DFT results

Calculations on dimanganese boride (space group I4/mcm) (using the Co2B cell parameters) with LDA+SOC yield an electronic density of states near the Fermi level (within about 0.2 eV) of 1.020 states/eV per atom.
With HSE06, we obtain for intermetallic Sr4NiAu (space group P4/mmm) an electronic density of states near the Fermi level (within about 0.2 eV) of 0.392 states/eV per atom, a second-order elastic constant C11 of 36.35 GPa, a second-order elastic constant C12 of 30.89 GPa, a second-order elastic constant C13 of 6.41 GPa, a second-order elastic constant C33 of 61.04 GPa and a second-order elastic constant C44 of -0.86 GPa.